α-LiAlO2 (space group R-3m) | DFT-r2SCAN | magnetization M: 0.00 μB/atom
CuCrMo2O8 (space group No. 2) | r2SCAN+U | magnetization M: 0.00 μB/atom
c-zirconium(IV) nitride | DFT-r2SCAN | magnetization M: 0.00 μB/atom
orthorhombic SRO | DFT-r2SCAN | magnetization M: 0.00 μB/atom [experimental value: saturation moment per atom 0.28 μB (orthorhombic perovskite)]
Ba4Sr4Y4Al3SiO17N2F (space group No. 6) | DFT-r2SCAN | magnetization M: 0.00 μB/atom
ordered Ba0.5Sr0.5HfPd2 (space group No. 123) | DFT-PBEsol | magnetization M: 0.00 μB/atom
KBa2PCl2 (space group P-3m1) | r2SCAN+rVV10 | magnetization M: 0.00 μB/atom
Pb3Y4O12 (space group No. 2) | DFT-r2SCAN | magnetization M: 0.00 μB/atom
La2IrSi3 (space group No. 20) | r2SCAN+rVV10 | magnetization M: 0.00 μB/atom
SrGa6Al6O19 (space group No. 186) | DFT-r2SCAN | magnetization M: 0.00 μB/atom
Cu(HSO4)2 (space group P21/c) | DFT-PBEsol | magnetization M: 0.08 μB/atom
YBi2Mn3O11 (space group Pn-3) | DFT-r2SCAN | magnetization M: 0.47 μB/atom
KBa15NpW7O40 (space group No. 8) | DFT-HSE06 | magnetization M: 0.00 μB/atom
Rb2P3 (space group Fmmm) | r2SCAN+rVV10 | magnetization M: 0.00 μB/atom
Mo26Sb (space group No. 166) | DFT-r2SCAN | magnetization M: 0.00 μB/atom
YMnFeO4 (space group No. 91) | DFT-r2SCAN | magnetization M: 0.00 μB/atom
thorium tritelluride (space group No. 11) | r2SCAN+rVV10 | magnetization M: 0.00 μB/atom
KSrSc6Au8Ge8 (space group No. 156) | DFT-r2SCAN (remark: the magnetic order is undecided) | magnetization M: 0.03 μB/atom
BaLuCuSe3 (space group No. 62) | DFT-r2SCAN | magnetization M: 0.00 μB/atom
ordered Cd0.5Zn0.5Te (space group No. 160) | HSE06+D3 | magnetization M: 0.00 μB/atom
HfCdB (space group No. 164) | r2SCAN+rVV10 | magnetization M: 0.00 μB/atom
Sr2YS3 (space group C2/m) | r2SCAN+rVV10 | magnetization M: 0.00 μB/atom
In2SnBi (space group P4mm) | r2SCAN+rVV10 | magnetization M: 0.00 μB/atom
Hf2Zr3N4 (space group No. 164) | DFT-r2SCAN | magnetization M: 0.00 μB/atom